Simulation summary

Formula; System; Method; Remark; Nuclear quadrupole coupling constant C_Q of ¹⁷O [MHz]; EFG asymmetry parameter η
amorphous InGaZnO4 of low density (4.75 g/cm³); "O atom (bonded to 1 Ga and 2 Zn; to 1 In, 1 Ga and 1 Zn without the defect; 2.50 Å from the defect) at interstitial H (charge -1; as a hydroxyl; nearest metals Zn at 2.4 Å, In at 2.6 Å, In at 2.6 Å, In at 2.9 Å and Zn at 3.2 Å)"; DFT (r2SCAN); "such values missed their lab check; a learned potential made the glass; it may ionize in a larger cell; metals trap two of the electrons, and in HSE06 such forms are almost never as stable as charge +1"; 4.29; 0.25